DFT results

- Al2AsSb (P3m1), +2% uniaxial strain along [0001], other dimensions held: r²SCAN hole mass (harmonic mean over directions) 0.237 m_e
- TaVO5 (#11): GGA-PBE lattice constant a 3.969 Å, lattice constant b 3.746 Å, lattice constant c 12.49 Å, density 5.576 g/cm³, mean distance to the nearest neighbour 1.802 Å, β of the conventional cell 90.12 °
- tetragonal HfO2, biaxial ε∥ = -1.5%, (001) plane: GGA-PBEsol strain normal to the (001) plane 0.695 %
- Hf3Ti5N8 (#10): r²SCAN calculated band gap 0.00 eV